Calculations on famatinite Cu3SbS4 (space group No. 121) with LDA yield a calculated band gap of 0.0 eV. Experimentally, it has a band gap of 0.74 eV (famatinite, 298 K).